Calculated properties

| Compound | System | Theory | Closest Li-Mo separation at the solute atom [Å] | q_Bader of the Li solute [e] | Voronoi volume of the Li solute [Å^3] |
|---|---|---|---|---|---|
| lithium at the Σ5 (210)[001] symmetric tilt grain boundary in bcc molybdenum | site of lowest segregation energy, one solute atom per 0.89 nm² | DFT (r2SCAN) | 2.44 | 0.80 | 14.9 |